Calculated properties

compound & functional & d(ad–Se), shortest, most stable site [angstrom] & adatom z coordinate at its ground-state site, with the clean surface's topmost atom at z = 0 [angstrom] & Bader charge q in the most favorable site [e] & magnitude of the adatom's Hirshfeld magnetic moment (spin only) at the lowest-energy site [μ_B] \\
\hline
single Ag atom adsorbed on monolayer WSe₂ & r2SCAN+rVV10 & 2.88 & 2.17 & 0.13 & 0.54 \\